Compound & Symmetry & Method & Formation energy [eV per atom] \\
\hline
trigonal Cs₅Y₉CuAs₃Se₁₂ & P321 & r²SCAN+rVV10 & -1.90 \\
orthorhombic Gd₂ThSiO₄N₂ & Cmc2₁ & HSE & -2.83 \\
triclinic Tl₂Ca₁₁Ge₁₇O₄₈ & P1 & HSE & -2.09 \\
orthorhombic CoB & Pnma & r²SCAN & -0.29 \\
monoclinic TlGaS₂ & - & r²SCAN & -0.78 \\
Ru7RhSi8 & Pm-3m & r²SCAN & -0.62 \\
monoclinic Ta₃NbGeC₃S & C2/m & r²SCAN & -0.60 \\
CuInZr2S6 & P21/m & r²SCAN+rVV10 & -1.28 \\
tetragonal CsBa₄O₄ & I4/m & r²SCAN & -2.33 \\
orthorhombic AcAsS & Pnma & r²SCAN+rVV10 & -1.92 \\
SrBi2O4 & P42/mbc & r²SCAN+rVV10 & -1.77 \\
orthorhombic PaCo₅H₂ & Cmmm & r²SCAN & -0.02 \\